r²SCAN predicts that Al₂CuAgSe₄ (I4̄2m) has an elastic constant (C11) of 86.6 GPa, an elastic constant (C12) of 59.5 GPa, an elastic constant (C13) of 54.7 GPa, an elastic constant (C33) of 86.1 GPa, an elastic constant (C44) of 29.1 GPa and an elastic constant (C66) of 36.4 GPa.
r²SCAN+rVV10 gives La₈P₃Se₅ (R3̄m) an absorption of a small sphere in water (400 to 700 nm) of 9.7 μm²/μm³ and an absorption of a small sphere in water (700 to 1350 nm) of 28 μm²/μm³.
r²SCAN+U predicts that MoKCsF₆ (P3̄1c) has a formation energy of -3.0 eV/atom.
r²SCAN predicts that Al₄Au₄Ba (I4/m) has a permittivity at 633 nm (ε1) of -1.7 and a permittivity at 633 nm (ε2) of 30.
r²SCAN gives Au₆RhSr₁₂ (R3̄) a resistivity times mean free path along worst axis of 52.6 ×10⁻¹⁶ Ω m².
r²SCAN+rVV10 predicts that C9H13NO3S2 (Pmn21) has a field gradient Vzz (N) of 0.96 ×10²¹ V/m², a field gradient's asymmetry (N) of 0.29, a quadrupole coupling size (N) of 0.474 MHz and a highest NQR line (N) of 0.391 MHz.
r²SCAN predicts that AlGa₂Ag₃Se₆ (I4̄) has a bulk over shear modulus of 3.36, a longitudinal sound speed of 3.87 km/s, a transverse sound speed of 1.79 km/s, a mean sound speed of 2.01 km/s, a Debye temperature of 206 K and a minimum lattice thermal conductivity of 0.49 W/(m K).
r²SCAN predicts that PaCsO₃ (Pm3̄m) has a mean Bader basin volume (Cs) of 28.0 Å³, a mean Bader basin volume (Pa) of 15.8 Å³ and a mean Bader basin volume (O) of 14.4 Å³.
r²SCAN+rVV10 predicts that Sn₂Cs₂O₃ (I2₁3) has a theoretical least direct gap with spin-orbit coupling of 1.60 eV.
r²SCAN gives Pt₅LaSi₃ (Cmcm) a colour CIELAB (L*) of 74, a colour CIELAB (a*) of 0.00, a colour CIELAB (b*) of 5 and a colour CIELAB (C*) of 5.
r²SCAN gives Mn₁₀MgN₈ (C2/m) a formation energy of -0.6 eV/atom.
r²SCAN+U gives copper(II) orthophosphate (Cu₃(PO₄)₂) (P2₁/c) a field gradient Vzz (P) of -2.18 ×10²¹ V/m² and a field gradient's asymmetry (P) of 0.95.
HSE gives TaCr₃Cu₂S₈ (Pm) a theoretical band gap of 0.0 eV.
r²SCAN predicts that Rh₃Ca₂Si₅ (C2/c) has a resistivity times mean free path along worst axis of 52.5 ×10⁻¹⁶ Ω m².
r²SCAN gives RhLiNa₂H₆ (P3̄m1) an electrons per atom (filled shells, Rh 4d) of 8.4, a band centre from the valence band top (filled shells, Rh 4d) of -1.06 eV, an electrons per atom (filled shells, H 1s) of 1.3 and a band centre from the valence band top (filled shells, H 1s) of -1.91 eV.
r²SCAN predicts that Ag₅GeO₄ (P2₁/c) has a hole mass (at 5° from c) of 2.0 m_e, a hole mass (along b) of 2.0 m_e and a hole mass (at 5° from the normal to the bc plane) of 4.4 m_e.